First-principles data

With r2SCAN, we obtain for platinum at the Σ5 (310)[001] symmetric tilt grain boundary in fcc rhodium (energetically preferred site, 0.91 nm² of boundary area per solute atom) a r_min(Pt–Rh) measured from the solute of 2.70 Å, a net atomic charge of the Pt solute (Bader) of -0.29 e and a volume of the Voronoi polyhedron around the Pt solute of 16.3 Å³.